Simulation summary

Si(100)-(2×1), with one OH and one H on each dimer, and every OH on the same side of the row, reaction O-H* + Si2Cl6 → O-Si(SiCl3)Cl2* + HCl (first ligand exchange; SiCl3 = trichlorosilyl), 1.18 nm² cell by r2SCAN+rVV10 (remark: this method missed its lab check on barriers; a higher saddle may lie on the way; a lower path may exist) → E(TS) − E(adsorbed reactants) 0.52 eV, E$_{TS}$ relative to the separated reactants -0.13 eV, reverse activation barrier E$_a$,r with respect to the adsorbed products 0.66 eV, maximum rise in energy from any state to a later one on the full reaction and desorption profile 0.52 eV
OH-terminated α-cristobalite SiO$_2$(101) with 4.9 OH nm⁻² as single silanols, reaction O-W(NtBu)2(NMe2)* → O-WH(NtBu)2* + MeN=CH2 (β-hydride elimination; following O-H* + W(NtBu)2(NMe2)2 → O-W(NtBu)2(NMe2)* + HNMe2; the grafted W is bonded to one O of the surface), cell area 1.63 nm² by r2SCAN+rVV10 (remark: not checked against measurements) → activation energy 2.33 eV, reverse activation barrier E$_a$,r with respect to the adsorbed products 0.65 eV
amorphous HfO2 with 6.7 F per nm², ligand transfer F* + GaCl3 → Cl* + GaFCl2, which hands Cl to a top Hf atom (originally bonded to 5 F and 1 O), 1.19 nm² cell by rev-vdW-DF2//r2SCAN+rVV10 (remark: r2SCAN+rVV10 missed its lab check on barriers; a higher saddle may lie on the way; a lower path may exist; one patch of a glass that a learned potential made; the barrier may be largely the molecule's release from another site; the surface is metastable, as it has a lower form) → forward activation barrier starting from the adsorbed reactant 0.75 eV, TS energy relative to separated reactants -0.49 eV, reverse barrier height referenced to the adsorbed products 0.26 eV
hydroxylated hexagonal La$_2$O$_3$(0001) surface with 10.0 OH/nm², reaction O-H* + TiCl4 → O-TiCl3* + HCl (first ligand exchange), 1.20 nm² supercell by r2SCAN+rVV10 (remark: this method missed its lab check on barriers; other bonds change too; the products lie above the transition state; the saddle covers only part of the step) → surface reaction barrier from the adsorbed reactant, E$_{act}$ 0.86 eV
β-Si$_3$N$_4$(0001) terminated with 6.0 NH$_2$ and 6.0 NH groups per nm², reaction N-H* + AlHMe2 → N-AlMe2* + H2 (first ligand exchange), cell area 1.50 nm² by HSE06-D3(BJ)//r2SCAN+rVV10 (remark: r2SCAN+rVV10 missed its lab check on barriers) → E(TS) − E(adsorbed reactants) 1.22 eV, E$_{TS}$ relative to the separated reactants -0.50 eV, reverse activation barrier E$_a$,r with respect to the adsorbed products 0.72 eV
H-terminated Ge(100)-(2×1) (one H per dimer atom), etch step (*Ge)2(*GeH)Ge• + CF4(g) → (*Ge)2(*GeH)GeF + CF3(g) (the dangling bond taking F from CF4), cell area 1.28 nm² by HSE06-D3(BJ)//r2SCAN+rVV10 (remark: this method missed its lab check on barriers; semilocal DFT tends to lower or remove radicals' barriers) → E(TS) − E(adsorbed reactants) 1.78 eV, barrier height relative to the separated reactants 1.62 eV, reverse activation barrier with respect to the adsorbed final state 0.98 eV, largest forward energy span between any two states of the reaction profile, including desorption 1.78 eV
(2×1)-reconstructed Si$_{0.5}$Ge$_{0.5}$(100) surface with each dimer atom terminated by one hydrogen atom, etch step (*Ge)2(*SiH)Ge• + HCl(g) → (*Ge)2(*SiH)GeCl + H(g) (the dangling bond taking Cl from HCl), cell area 1.22 nm² by HSE06-D3(BJ)//r2SCAN+rVV10 with a CCSD(T) cluster correction (remark: this method missed its lab check on barriers; one random arrangement of the alloy; semilocal DFT tends to lower or remove radicals' barriers) → E(TS) − E(adsorbed reactants) 1.27 eV, barrier height relative to the separated reactants 1.09 eV, reverse activation barrier with respect to the adsorbed final state 0.26 eV, largest forward energy span between any two states of the reaction profile, including desorption 1.27 eV
otherwise H-covered InN(0001)-2×2 with N adatoms, reaction OH* + H* → H2O(g) (recombinative desorption) at an adatom and the nearest rest atom (N-H and In-OH), 1.30 nm² cell by RPBE//r2SCAN+rVV10 (remark: r2SCAN+rVV10 missed its lab check on barriers; a structure isn't fully relaxed; no saddle was found) → activation barrier 2.36 eV
clean rutile SnO$_2$(110) surface, etch step CCl4(g) → CCl3 (near the surface, with no covalent bond to it) + Cl (on 1 Sn), where the CCl3 is held as a cation (CCl4 breaking its C-Cl bond), cell area 1.29 nm² by HSE06-D3(BJ)//r2SCAN+rVV10 (remark: not checked against measurements; sensitive to the slab's thickness) → E(TS) − E(adsorbed reactants) 0.56 eV, barrier height relative to the separated reactants -0.37 eV, effective activation energy E$_a$,eff (greatest rise from any state to any later state) 0.56 eV
clean (0001) face of α-phase Al$_2$O$_3$, etch step Br2(g) → Br (on 1 Al) + Br (on 1 O), with the surface's O-Al formed (Br2 breaking its Br-Br bond), cell area 1.37 nm² by r2SCAN+rVV10 (remark: not checked against measurements) → E(TS) − E(adsorbed reactants) 0.42 eV, barrier height relative to the separated reactants -0.36 eV, reverse barrier (from the adsorbed state) 0.41 eV
pristine (110) facet of InP, reaction AsH2C(CH3)3(g) → AsHC(CH3)3* + H* (dissociative adsorption; AsHC(CH3)3 goes to the In atom and H to the P atom) at two top atoms that face each other across a trough (bare In and bare P), cell area 1.47 nm² by HSE06-D3(BJ)//r2SCAN+rVV10 (remark: r2SCAN+rVV10 missed its lab check on barriers) → E(TS) − E(adsorbed reactants) 0.45 eV, E$_{TS}$ relative to the separated reactants -0.77 eV, activation energy of the backward reaction 0.25 eV
clean GaAs(001)-c(4×4)α surface, reaction GaCl3(g) → GaCl2* + Cl* (dissociative adsorption; GaCl2 goes to the As atom and Cl to the Ga atom) at the two atoms of one dimer (bare Ga and bare As), the block's central dimer, A$_{cell}$ = 1.28 nm² by RPBE//r2SCAN+rVV10 (remark: r2SCAN+rVV10 missed its lab check on barriers) → surface reaction barrier from the adsorbed reactant, E$_{act}$ 0.32 eV, transition state energy with respect to the isolated reactants -0.01 eV, barrier for the reverse reaction 0.11 eV
InF3(01-12), ligand transfer F* + B(CH3)3 → CH3* + BF(CH3)2, which hands CH3 to a top In atom (originally bonded to 6 F), 1.17 nm² cell by HSE06-D3(BJ)//r2SCAN+rVV10 (remark: r2SCAN+rVV10 missed its lab check on barriers) → forward activation barrier starting from the adsorbed reactant 0.11 eV, TS energy relative to separated reactants -0.28 eV, reverse barrier height referenced to the adsorbed products 0.45 eV
InAs(111)B-2×2 free of foreign adsorbates, reaction SiH4(g) → SiH3* + H* (dissociative adsorption) at two atoms of one trimer (bare As and bare As), 1.92 nm² supercell by HSE06-D3(BJ)//r2SCAN+rVV10 (remark: r2SCAN+rVV10 missed its lab check on barriers) → surface reaction barrier from the adsorbed reactant, E$_{act}$ 1.99 eV, transition state energy with respect to the isolated reactants 1.56 eV, ΔE‡_overall, largest rise from any state to a subsequent one 1.99 eV
clean Ge(001)-(2×1), reaction In (adatom) + Ge (top layer) → In (top layer) + Ge (adatom) (an adatom's exchange into the top layer), 2.56 nm² supercell by rev-vdW-DF2//r2SCAN+rVV10 (remark: not checked against measurements; may be too high, as neighbouring dimers tilt alike at a saddle) → activation barrier 1.05 eV, barrier for the reverse reaction 0.60 eV
clean AlAs(001)-c(4×4)β, reaction PH2C(CH3)3(g) → PHC(CH3)3* + H* (dissociative adsorption) at the two atoms of one dimer (bare As and bare As), the dimer is the middle one of its block, 1.28 nm² cell by HSE06-D3(BJ)//r2SCAN+rVV10 (remark: r2SCAN+rVV10 missed its lab check on barriers) → E(TS) − E(adsorbed reactants) 1.95 eV, E$_{TS}$ relative to the separated reactants 1.35 eV, effective activation barrier E$_{eff}$ (maximum height of any state above any preceding state) 1.95 eV